Chevrel-phase Mo₃Se₄, neutral point defect Va_Se, 6c position, (x, y, z) = (0, 0, 0.22), selenium-rich environment
functional: r²SCAN
unrelaxed formation energy: 2.82 eV
change of net moment: 0.0 μB

Ge4SeS3 [P-1, no. 2], substitutional Nd impurity at the Ge site, site multiplicity 2, Wyckoff letter i, coordinates 0.38, 0.25, 0.88
functional: r2SCAN+rVV10 with HSE06 band edges
remark: further charges may be stable; 4f levels left out
transition level above valence band (+1/0): 1.62 eV
transition level below conduction band (+1/0): 0.01 eV

Sr2NiUO6 [P21/c], (010) surface, ending in half a plane of O over half a plane of O and Sr, from the bulk band edges
functional: HSE
electron affinity: 3.4 eV

Y₄GeTe₄ [C2/m, #12], point defect Ge_Te, site multiplicity 4, Wyckoff letter i, coordinates 0.19, 0, 0.8
functional: r2SCAN+rVV10 with HSE06 band edges
remark: further charges may be stable
unpaired electrons (charge -1): 1

In2TiO5 [Pnma], Al on Ti's site
functional: r2SCAN with HSE06 band edges
remark: further charges may be stable
zero phonon line (electron capture at charge 0): 2.48 eV
relaxation energy (electron capture at charge 0): 1.09 eV
mean phonon energy (electron capture at charge 0): 54 meV
lower bound on the Huang Rhys factor (electron capture at charge 0): 20.3
classical barrier to nonradiative capture (electron capture at charge 0): 0.44 eV
emission peak if radiative (electron capture at charge 0): 1.39 eV

(010)-oriented ordered CdTe₀.₇₅S₀.₂₅ surface [Pmm2, #25], top layer CdTe, then CdS, from the bulk band edges
functional: r2SCAN+rVV10
electron affinity: 4.7 eV

anti-Th3P4-type La₄Bi₃, neutral point defect Va_La, La-rich growth conditions
functional: r2SCAN+rVV10
unrelaxed formation energy: 2.03 eV
change of net moment: -1.7 μB

NbZn₁₆ [Cmcm, #63], neutral point defect Va_Zn, Wyckoff position 8g (0.16, 0.64, 0.25), Zn-rich limit
functional: r²SCAN
unrelaxed formation energy: 0.69 eV
change of net moment: 0.0 μB

(112)-oriented LaCuTeSe surface [P2₁/c, #14], top layer La₂CuTeSe, then Se, from the bulk band edges
functional: r2SCAN+rVV10
ionization potential: 4.3 eV

In3AlSb4 [P-43m], Sb on In's site
functional: r2SCAN+rVV10 with HSE06 band edges
remark: further charges may be stable
emission width at 300 K (electron capture at charge +2): 0.18 eV

(110)-oriented YbNi₄Au surface [F4̄3m, #216], top layer a half layer of Ni, then YbNi₂Au
functional: r²SCAN
tensile surface stress averaged over directions: 1.5 N/m

In2SbP [I-42d], (001) surface, ending in half a plane of In over SbP, from the bulk band edges
functional: r2SCAN+rVV10
ionization potential: 4.7 eV

(001)-oriented ThPS surface [P4/nmm, #129], top layer S, then Th
functional: r²SCAN
tensile surface stress averaged over directions: 2.2 N/m

(112̄0)-oriented Sr₂RuIrO₆ surface [R3̄, #148], top layer 2 O, then O
functional: r²SCAN
tensile surface stress averaged over directions: 0.5 N/m

2H-moly disulfide, point defect Ir_Mo, optimal growth conditions for forming the defect
functional: r2SCAN+rVV10 with HSE06 band edges
formation energy with Fermi level at valence band top (charge +3): 3.02 eV
formation energy with Fermi level at valence band top (charge +2): 2.85 eV
formation energy with Fermi level at valence band top (charge +1): 2.44 eV
formation energy with Fermi level at valence band top (charge 0): 3.01 eV
formation energy with Fermi level at valence band top (charge -1): 3.85 eV
formation energy with Fermi level at valence band top (charge -2): 5.34 eV

Ba₂TiS₄ [Pnma, #62], point defect Ho_Ba, 4c site at fractional coordinates (0.02, 0.25, 0.17), growth optimized for forming this defect
functional: r2SCAN+rVV10 with HSE06 band edges
remark: further charges may be stable
formation energy with Fermi level in mid gap: 0.93 eV